{"formula": "SrCaMn(PO4)2", "sg": "P-1", "xc": "r2SCAN+U", "highest spin moment in any atom-centred sphere [μ_B]": 4.14}